Simulation summary

| formula | symmetry | case | functional | remark | result |
|---|---|---|---|---|---|
| gaseous POBr⁺ | - | doublet, cation of: bromooxophosphorus | ωB97X-D3(BJ) | - | P-O distance 1.446 Å; P-Br distance 2.108 Å; Br-P-O angle 125 degrees |
| gas-phase electron-impact dissociative ionization GaH2(PH3) + e⁻ → PH3⁺ + GaH2 + 2e⁻ | - | - | CCSD(T)//ωB97X-D3(BJ) | not checked against measurements | thermochemical threshold energy at 0 K 10.27 eV |
| O interstitial in amorphous In-Zn-O (In:Zn = 1:3) | - | at a site where it rests at charge 0 as a peroxide ion, with O bonded to Zn at 1.98 Å, In at 2.18 Å, and O bonded to Zn at 1.94 Å, Zn at 2.08 Å, In at 2.27 Å, Fermi level at the conduction band minimum, against ½O2 | r2SCAN meta-GGA | a learned potential made the glass; not checked against measurements, and a related check on crystals missed; a single hole may be bound too weakly; one site in one model | formation energy (charge -1) 0.25 eV |
| β-Si3N4(0001) functionalized with NH2 at 6.0/nm² and NH at 6.0/nm² | - | band of the symmetric N-H stretch of NH2 bonded to Hf and Si (one mode per cell) at the reacting site after the step N-H* + Hf(NEtMe)4 → N-Hf(NEtMe)3* + HNEtMe, 1.5 nm² surface cell | GGA-PBEsol | the product may have lower forms | mean length of the stretching bonds 1.028 Å |
| MgO (magnesium oxide) | - | N_O-Na_Mg, charge +3, C1 symmetry, local vibrational mode: the 2nd highest of 3, an asymmetric O-N-O stretch | RPBE at r²SCAN's lattice | its lab check passed, but had no case like this | harmonic wavenumber 803 cm-1 |
| wurtzite AlN doped with Sc (33.3% of all cation sites), with the dopants filling adjacent c-planes in sequence | - | no applied stress or strain, modeled with an Al32Sc16N48 cell | GGA-PBEsol | the same calculation in r2SCAN+rVV10 missed its lab check | optical permittivity perpendicular to c 5.51; optical permittivity along c 5.56 |
| reaction [TaCl2(OH)4]⁻(aq) ⇌ [TaOCl2(OH)3]²⁻(aq) + H⁺(aq) | - | - | DLPNO-CCSD(T)/CBS//B3LYP-D4 plus ωB97M-V/SMD solvation with no outer waters and a literature proton hydration energy | the same calculation in ωB97M-V/SMD missed its lab check; the method's mean absolute error on like measurements is 4.4 log units | pKa at 25 °C 3.7 |
| adsorbed H2 on tetragonal MoSi2(112) (Si termination, 9.7 H/nm² preadsorbed) | - | supercell area of 1.24 nm² | RPBE//rev-vdW-DF2 | the same calculation in rev-vdW-DF2 missed its lab check on clean surfaces | adsorption energy (negative if bound) 0.03 eV; change in adsorption energy from the clean surface (positive if weaker) 0.01 eV |
| amorphous InGaZnO4 | - | O atom (bonded to 4 Zn; 3.19 Å from the defect) at an O vacancy holding one H (charge -1; as H on metal; the missing O was bonded to 3 In and 1 Zn; nearest metals Zn at 1.5 Å, Zn at 1.7 Å, Zn at 1.8 Å, Zn at 2.4 Å and Zn at 3.2 Å) | r2SCAN meta-GGA | such values missed their lab check; a learned potential made the glass; metals trap two of the electrons, and in HSE06 such forms are almost never as stable as charge +1; includes a lasting rearrangement of the glass | quadrupole coupling C_Q of ¹⁷O 0.93 MHz; field-gradient asymmetry η 0.70 |
| monoclinic zirconia | P2_1/c | Cr_i center, in the lowest-energy configuration along its migration path | r2SCAN meta-GGA | a rival form or path lies close; the supercell may bias an open shell's anisotropy; not checked against measurements | lowest principal value of the elastic dipole (positive if it expands the crystal) (charge +3, Fermi level at the valence band top) -4.2 eV; middle principal value of the elastic dipole (positive if it expands the crystal) (charge +3, Fermi level at the valence band top) 11.5 eV; highest principal value of the elastic dipole (positive if it expands the crystal) (charge +3, Fermi level at the valence band top) 19.7 eV |
| Ru(EtCp)2 adsorbed on bare RuO2(110) | - | non-dissociative adsorption, θ = 0.85 nm⁻² | rev-vdW-DF2 | - | shortest bond from adsorbate H to surface Ru 1.96 Å |
| Ir(111)-(2×2)-O (θ = 1/4, fcc sites) | - | C atom (in CO; bonded to O, and to 3 Ir of the surface) of reacted Mo(CO)6 (split into C5MoO5 (on Ir and O) and CO (on Ir)), adsorbed at an areal density of 0.98/nm² | r²SCAN ΔSCF on r²SCAN+rVV10 geometries | not checked against measurements; other products may be lower | core-level C 1s binding-energy shift (relative to C bonded to O and Mo in gaseous hexacarbonylmolybdenum, after adding the adsorbate-free surface's work function) -2.20 eV; initial-state part of the C 1s shift (relative to C bonded to O and Mo in gaseous hexacarbonylmolybdenum, after adding the adsorbate-free surface's work function) 0.60 eV; final-state (screening) part of the C 1s shift (relative to C bonded to O and Mo in gaseous hexacarbonylmolybdenum, after adding the adsorbate-free surface's work function) -2.80 eV |
| polar orthorhombic HfO2 (space group 29) with cation-site Lu at 18.8% and compensating O vacancies on 4.69% of the O sublattice | - | zero stress, single Hf26Lu6O61 SQS, lowest-energy unconstrained switching path found, 32 f.u. reversed | GGA-PBEsol | not checked against measurements; the polar phase is strongly distorted; a more distorted form of the stress-free polar phase is lower | switching barrier 64.6 meV per formula unit |
| TiAl (titanium aluminide) | P4/mmm | diffusion of interstitial B, highest saddle point along the three-dimensional migration path, B adjacent to 3 Al and 3 Ti | r2SCAN meta-GGA | run without spin, though r2SCAN would give the crystal moments | Bader charge of B -2.47 e; Bader volume of B 17.3 Å³ |
| neutral Li atom interacting with a neutral Y atom in vacuum | - | state: lowest found, energy reference: free atoms | scalar-relativistic r²SCAN | not checked against measurements | interaction energy (0.35 Å apart) 752.3 eV; interaction energy (0.4 Å apart) 547.3 eV; interaction energy (0.45 Å apart) 402.7 eV; interaction energy (0.5 Å apart) 300.7 eV; interaction energy (0.6 Å apart) 176.8 eV; interaction energy (0.7 Å apart) 111.0 eV |
| gas-phase ion-pair formation e⁻ + Hf(MeCp)(NMe2)3 → Hf(MeCp)(NMe2)2⁺ + NMe2⁻ + e⁻ | - | - | ωB97M-V//ωB97X-D3(BJ) | not checked against measurements | thermochemical threshold energy at 0 K 8.62 eV |
| 4H-SiC(0001), with one H on each top Si atom, after adsorbing 4.1 HCl per nm² | - | 0.98 nm² supercell | r²SCAN+rVV10 | a rebuilt layer, which a real surface needn't reach; on the hexagonally stacked one of this polytype's two terraces | mean Bader charge (added Cl bonded to 1 Si) -0.78 e; mean Cl-Si bond length (added Cl bonded to 1 Si) 2.060 Å |
| MIM structure with a monoclinic HfO2(010) dielectric and TiN(001) electrodes | - | O atom (bonded to 1 Ti at 1.79 Å and 1 Hf at 1.99 Å with an angle of 148°; bonded to the added Ti; 4.2 Å into the monoclinic HfO2(010) from the electrode's outer plane) at Ti on Hf's site (3.3 Å into the monoclinic HfO2(010) from the electrode's outer plane) in a stack | PBEsol ΔSCF on r²SCAN geometries | atoms' shifts narrowly missed their lab check; one small model of the interface; the stack has a lower, rebuilt form; includes a wider rearrangement of the stack; the shift's zero is unsure by a few tenths of an eV | core-level O 1s binding-energy shift (relative to the mean line 3 to 5.5 Å from the metal in the monoclinic HfO2(010) without the defect) -0.37 eV; initial-state part of the O 1s shift (relative to the mean line 3 to 5.5 Å from the metal in the monoclinic HfO2(010) without the defect) 0.21 eV; final-state (screening) part of the O 1s shift (relative to the mean line 3 to 5.5 Å from the metal in the monoclinic HfO2(010) without the defect) -0.58 eV |
| a single Ru adatom on Cu(100) with Zr in a quarter of its top layer | - | - | r²SCAN+rVV10 | a lower site may have been missed; the added element's arrangement is assumed | distance to the nearest Zr atom (at the easiest hop's saddle) 2.28 Å; height above the clean surface's outermost atom (at the easiest hop's saddle) 1.42 Å; Bader charge (at the easiest hop's saddle) -0.70 e; magnitude of its Hirshfeld spin moment (at the easiest hop's saddle) 0.83 μB |
| dissociative ionization of gaseous IrBr(CO)2 to IrBr(CO)⁺ + CO + 2e⁻ by electron impact | - | - | PBE0-D3(BJ)//ωB97X-D3(BJ) | not checked against measurements | thermochemical threshold energy at 0 K 11.68 eV |
| amorphous phase of In-Ga-Zn-O with 5:1:6 cation stoichiometry | - | In atom (with a share of the trapped electrons; neighbours O at 2.10, 2.29 and 2.31 Å; nearest metal In at 3.26 Å; 1.68 Å from the defect) at an O vacancy holding one H (charge -1; as H on metal; the missing O was bonded to 1 In, 1 Ga and 1 Zn; nearest metals In at 1.7 Å, In at 2.0 Å, In at 2.3 Å, Zn at 2.3 Å and Zn at 3.7 Å) | LAK on r²SCAN geometries | such values missed their lab check, which had only other elements; a learned potential made the glass; the structure isn't a minimum in HSE06; metals trap two of the electrons, and in HSE06 such forms are almost never as stable as charge +1 | quadrupole coupling C_Q of ¹¹⁵In -272 MHz; field-gradient asymmetry η 0.73 |
| reactant complex (RC) for the ligand-exchange reaction IrCl3 + Si2H6 → IrHCl2 + SiH3SiH2Cl in the gas phase | - | spin triplet | ωB97X-D3(BJ) | - | Si-Cl distance (bond that the reaction forms) 3.28 Å; Si-Cl Mayer bond order (bond that the reaction forms) 0.05 |
| unsupported (001) nanosheet comprising 8 cationic layers of m-Hf0.5Zr0.5O2 (P21/c) | - | alternating planes of hafnium and zirconium, lateral lattice allowed to relax, areas as originally cut, pristine surfaces | HSE06 on r²SCAN+rVV10 geometries | not checked against measurements; the k-mesh can miss a band edge | ionisation energy (face with the higher vacuum level) 8.40 eV; ionisation energy (face with the lower vacuum level) 8.23 eV; electron affinity (face with the higher vacuum level) 3.22 eV; electron affinity (face with the lower vacuum level) 3.05 eV; calculated band gap (counting any surface states) 5.18 eV |
| amorphous gallium zinc oxide with an atomic Ga:Zn ratio of 2:1 | - | Ga atom (bonded to 4 O at 1.81 to 1.91 Å), quenched structure 1, no defects | HSE06 on r²SCAN geometries | such values missed their lab check; a learned potential made the glass | quadrupole coupling C_Q of ⁷¹Ga -20.1 MHz |
| a free-standing (001) film of 3 cation layers cut from rutile (P42/mnm) SnO2 | - | bare | r²SCAN+rVV10 | this method missed its lab check | change from the bulk in the spacing between cation layers 1 and 2 (counted from the surface, mean of both faces) -6.0 % |
| interstitially incorporated hydrogen in a W(001)/Hf0.5Zr0.5O2 (orthorhombic)/W(001) trilayer | - | N = 7.5×10¹³ cm⁻², 1.5 Å from the electrode's outermost plane at interface 2 | LAK | one site in one model; only its sign was checked against measurements | shift of the electron barrier (positive if the effective work function rises) -0.04 eV |
| clean cubic TaN(100) in a distorted geometry | - | N atom (bonded to 2 H and C) of intact adsorbed aniline, adsorbed at an areal density of 0.65/nm² | PBEsol ΔSCF on r²SCAN+rVV10 geometries | its lab check passed, but had no case like this; the thin slab distorts; the surface is metastable, as it has a lower form; the slab is probably too thin, so it may be 0.4 eV off | core-level N 1s binding energy (from the Fermi level, calibrated to one measured line) 400.15 eV; core-level N 1s binding-energy shift (relative to the substrate's own line) 1.51 eV |
| anatase (titanium dioxide) | - | F_O-Mg_Ti, lowest-energy configuration for each charge state | DD-r²SCAN | not checked against measurements | relaxation volume (charge -1, Fermi level at the valence band top) 3.5 Å³; relaxation volume (charge -1, Fermi level at the conduction band bottom) 3.7 Å³; slope of the formation energy with tensile biaxial strain in the (001) plane (charge -1, Fermi level at the valence band top) -133 meV/%; slope of the formation energy with tensile strain under uniaxial stress along [100] (charge -1, Fermi level at the valence band top, minimum over orientations) -73 meV/%; slope of the formation energy with tensile strain under uniaxial stress along [100] (charge -1, Fermi level at the valence band top, maximum over orientations) -34 meV/% |
| pristine NiSi(010) in the Pnma setting with b as the smallest lattice parameter | - | C atom (bonded to 2 F and C, and to Si of the surface; one of 2 alike) of intact adsorbed hexafluorobutadiene, adsorbed at an areal density of 0.89/nm² | r²SCAN on r²SCAN+rVV10 geometries | the thin slab distorts; the surface is metastable, as it has a lower form; at best metastable, as a reacted form is lower | Bader charge of C (ground state) 0.65 e; Bader charge of C (with the core hole, counting its charge) 0.01 e; adsorbate's gain of Bader electrons with the core hole (which overstates the charge transfer) 0.52 |
| polar orthorhombic (Pca21) HfO2 with Y on 6.25% of the cation sites and Nb on 6.25% of the cation sites | - | stress-free, one quasi-random Hf28Y2Nb2O64 cell, uniform polarization reversal with the polar and spacer layers swapping roles | r²SCAN+rVV10 | not checked against measurements; another path to the same state is lower | switching barrier 81.5 meV per formula unit |
| β-gallium oxide | C2/m | N_O-N_O, charge +1, spin 1/2, on the O site with 3 Ga at a mean 1.87 Å and the O site with 3 Ga at a mean 1.87 Å, about C2h symmetry, nucleus: Ga with 6 O at 1.93 to 2.08 Å, 3.74 Å from the atom with the most spin, mean of 4 alike | HSE06 hybrid DFT | this charge is never the stable one | quadrupole coupling eQVzz/h of ⁶⁹Ga 12.1 MHz; field-gradient asymmetry η 0.30; net spin on the atom (in its Voronoi cell) 0.000 electrons |
| cubic boron phosphide | - | Mg_B center, charge state -1, free-carrier scattering neglected, defect concentration 1 × 10²⁰ cm⁻³ | PBEsol (partly with r²SCAN force constants) + T-matrix and Boltzmann transport | the same calculation in r2SCAN missed its lab check on dopants that give free carriers | mean phonon-defect scattering rate (1.5 THz) 0.19 ns⁻¹; mean phonon-defect scattering rate (2 THz) 0.68 ns⁻¹; mean phonon-defect scattering rate (3 THz) 8.0 ns⁻¹; mean phonon-defect scattering rate (4 THz) 330 ns⁻¹; mean phonon-defect scattering rate (6 THz) 130 ns⁻¹; mean phonon-defect scattering rate (8 THz) 140 ns⁻¹ |